Simulation summary

Crystal, Symmetry, System, Functional, Remark, Result
reaction Cu(hfac)(vtms)* → Cu(CF3C(O)CC(CF3)O)(vtms)* + H* on Al-terminated θ-CuAl2(001) precovered with 1.6 CH3CH(CH2)CH3 per nm², -, "1.83 nm² cell, hfac: hexafluoroacetylacetonate, vtms: vinyltrimethylsilane, SiC5H12", rev-vdW-DF2, this method missed its lab check on clean surfaces' barriers; the layer has a lower arrangement that the search missed; the clean surface was searched harder than the layer; the clean surface's value is doubtful; it binds differently on the clean surface, "TS energy shift, covered minus clean surface, gas-referenced 0.48 eV"
the reaction SiH3Cl* → SiH3* + Cl* on Si-terminated IrSi(011) (axes b < a < c) precovered with 4.4 PF3 per nm², -, 1.57 nm² cell, harmonic transition-state theory on optB88-vdW//rev-vdW-DF2, "the same calculation in rev-vdW-DF2 missed its lab check on clean surfaces' barriers; an adsorbed state may be short-lived; only an estimate, as no saddle converged", log10 of the backward rate constant in site⁻¹ s⁻¹ at 300 °C and unit coverages 2.2
Si-O bond cleavage in Si(OH)2-O of ring Si(OH)2O(SiH2O)4 by H3PO4 in water (SiO2 cluster model), -, "extra explicit waters: 3, etchant: 1 M, mechanism: associative", ωB97M-V/SMD//B3LYP-D4, this method missed its lab check, free energy of intermediate 1 (adduct) at 25 °C with respect to the separated reactants 43.6 kJ/mol
"hydrogenated amorphous silicon carbide (a-SiC:H, 42 at.% H, Si40C44H60 cell)", -, "reaction Si-Si + CH3OH → Si-OCH3 + H-Si of one molecule with one Si-Si bond, minimum encountered when sampling such bonds", rev-vdW-DF2 on r2SCAN+rVV10 geometries, the same calculation in r2SCAN+rVV10 missed its lab check on reaction energies; the glass is a bond-switching model, "reaction energy ΔE referenced to the isolated molecule and the bare glass, negative if favorable -0.12 eV"
Si2H6 on the Si-terminated (110) surface of Mo3Si precovered with 14.8 F/nm², -, 1.35 nm² surface supercell, RPBE//rev-vdW-DF2, the same calculation in rev-vdW-DF2 missed its lab check on clean surfaces; the surface itself rearranges; the layer rearranges into a lower form than its reference; it may split as it lands; may include a further rebuilding of the surface, energy of adsorption (negative = exothermic) 0.19 eV
InGaZnO4, P2/m, "W on In's site, Ga and Zn ordered in rows, charge +2, spin 1/2, on the In site with 6 O at a mean 2.19 Å, about Ci symmetry, nucleus: O with 1 Ga at 2.03 Å, 1 W at 2.04 Å and 2 In at 2.29 to 2.30 Å, 2.04 Å from the atom with the most spin, mean of 2 alike", r2SCAN on HSE06 geometries, sensitive to the k-mesh, nuclear quadrupole coupling constant of ¹⁷O 1.32 MHz; Voronoi spin population of the atom 0.037 electrons
"indium gallium oxide (amorphous, 1 In per 2 Ga)", -, "11 O atoms (those within 4 Å of the defect) at interstitial H (charge -1; as H on metal; nearest metals Ga at 1.6 Å, In at 2.1 Å, Ga at 2.8 Å, Ga at 2.8 Å and Ga at 2.8 Å)", r2SCAN, "not checked against measurements; a learned potential made the glass; usually not the lowest form at this charge; without the cell's charged background, about 0.2 eV higher per unit of positive charge", average initial-state O 1s core-level binding energy shift relative to the same atoms in the defect-free structure -0.14 eV
amorphous 1:2:1 indium-gallium-zinc oxide, -, "Ga atom (bonded to 4 O at 1.83 to 1.86 Å), quenched structure 8, no defects", r2SCAN, such values missed their lab check; a learned potential made the glass, nuclear quadrupole coupling constant C_Q of ⁷¹Ga 9.8 MHz; quadrupolar asymmetry 0.47
a Si dangling bond (backed by two C and one N) with P in place of the Si near the interface of nitrided SiO2 on 4H-SiC(11-20), -, 0.7 Å into the 4H-SiC from interface 2, TASK, one site in one model; shallow levels aren't counted, equilibrium charge state for E_F = E_VBM of 4H-SiC 1 e; stable charge state at the CBM of 4H-SiC 0.00 e
reaction CoCp(CO)2* → Co(CO)2* + (Cp)* on Co/Si-terminated CoSi(100) precovered with 14.1 Si per nm², -, 1.56 nm² surface supercell, harmonic transition-state theory on rev-vdW-DF2, "this method missed its lab check on clean surfaces' barriers; the surface itself rearranges; the barrier may be too high, as the path starts above the reactants' lowest state; DFT didn't follow the whole path; may be too fast, as any rise to the separated fragments isn't counted", log10(k_f/s⁻¹) at 200 °C 8.3; log10(k_f/s⁻¹) at 300 °C 9.3; log10(k_f/s⁻¹) at 400 °C 9.9
gaseous MgCp2(NH3), -, name: amminebis(cyclopentadienyl)magnesium, ωB97M-V//ωB97X-D3(BJ), -, C(2p) character of the hole left by vertical ionisation 98 %; r.m.s. radius of the orbital that loses an electron on vertical ionisation 2.6 Å
4H-SiC, P63mc, "S on C's site next to a vacancy of C, 4H polytype, charge +2, on the C site with 4 Si at 1.89 Å and the C site with 4 Si at 1.88 to 1.90 Å", r2SCAN, such values missed their lab check, "initial-state C 1s core-level binding-energy shift relative to the perfect crystal, averaged over 2 atoms 2.7 Å from the defect center 0.84 eV; initial-state C 1s core-level binding-energy shift relative to the perfect crystal, averaged over 2 atoms 2.8 Å from the defect center 0.98 eV; initial-state C 1s core-level binding-energy shift relative to the perfect crystal, averaged over 2 atoms 3.3 Å from the defect center 1.10 eV; C 1s XPS binding energy shift from the pristine host (initial-state approximation, one atom 4.0 Å away from the defect center) 0.73 eV; C 1s XPS binding energy shift from the pristine host (initial-state approximation, one atom 4.4 Å away from the defect center) 0.98 eV"
Ti2CN, "I41/amd, no. 141", "oxygen trapped by the carbon vacancy, CN = 6 (Ti) around O, one N moved to an C site, incl. vacancy formation, μ(O) from H2O with H2 released, μ(C) from pure C", RPBE on rescaled r2SCAN geometries, not checked against measurements, heat of solution without zero-point correction -0.79 eV; dissolution energy with r2SCAN zero-point correction -1.01 eV
reaction Sc(Cp)* → Sc(cyclo[CCHCHCHCH])* + H* on Al/Sc-terminated Al3Sc(111) precovered with 6.9 Sc per nm², -, 1.16 nm² surface supercell, optB88-vdW//rev-vdW-DF2, the same calculation in rev-vdW-DF2 missed its lab check on clean surfaces' barriers; the program warned about an electronic state, energy barrier for the surface reaction from the adsorbed initial state 0.40 eV; reverse activation barrier from the separately adsorbed products 1.30 eV
β-Ga2O3, C2/m, "Hf on Ga's site next to interstitial O, charge +1, at a 6-fold site of Ga and a 3-fold site of O, C1 symmetry", RPBE at r2SCAN's lattice, -, O-O bond distance at the defect site 1.558 Å
"Ce-substituted Pca2₁ ZrO2, 12.5% of cation sites", -, "Zr28Ce4O64 SQS supercell, one configuration, matched to the polar phase's (111) plane at 0% biaxial strain, own lowest-energy orientation", r2SCAN+rVV10, not checked against measurements, energy relative to the polar o-phase (Pca2_1) film 0.0 meV per formula unit